DFT-PBEsol run on AgPdSc in I4mm finished: E_form = -0.60 eV atom⁻¹
PET-OMAD-S (machine-learned potential) run on Y3LaP4 in Pm-3m finished: E_form = -1.58 eV atom⁻¹
AM05 run on HfSc2Ru3 in P4/mmm (remark: doubtful: it includes the strain energy of another functional's geometry) finished: E_form = -0.58 eV atom⁻¹
r2SCAN+SOC run on Ti3C2 in P-3m1 finished: E_form = -0.90 eV atom⁻¹
DFT-PBEsol run on Ga3SbS3 in Cm finished: E_form = -0.46 eV atom⁻¹
MACE-MPA-0 (machine-learned potential) run on CuIn4P4Se in R3m finished: E_form = -0.22 eV atom⁻¹
DFT-r2SCAN run on NiRu2Al3 in P-3m1 finished: E_form = -0.78 eV atom⁻¹
DFT (LDA) run on AgSr2O4 in I4/mmm finished: E_form = -2.12 eV atom⁻¹
rev-vdW-DF2 run on WLaN3 in Pmc2_1 (remark: doubtful: it includes the strain energy of another functional's geometry) finished: E_form = -1.17 eV atom⁻¹
rVV10 run on SrTe2O6 in R3 finished: E_form = -1.52 eV atom⁻¹
PET-OMAD-S (machine-learned potential) run on TiS2 in P2_1/c finished: E_form = -1.26 eV atom⁻¹ [lab value: TiS2 (hexagonal, P-3m1): formation enthalpy = -407.1 kJ/mol (298 K)]
DFT-r2SCAN run on Ni8Al3B in P422 finished: E_form = -0.18 eV atom⁻¹